crystal; symmetry; system; theory; remark; highest optical phonon frequency at Γ [cm⁻¹]
RbPSe3; Immm; -; MACE-MPA-0 (machine-learned potential); without LO-TO splitting; 443
D022 zirconium trialuminide; #139; -; GGA-PBEsol; without LO-TO splitting; 340
intermetallic TiHg; #51; cell parameters taken from TiAu; r2SCAN meta-GGA; without LO-TO splitting; 270
La3CuSnSe7 (lanthanum copper tin selenide); #173; -3% axial strain in the [11-20] direction; GGA-PBEsol; without LO-TO splitting; 253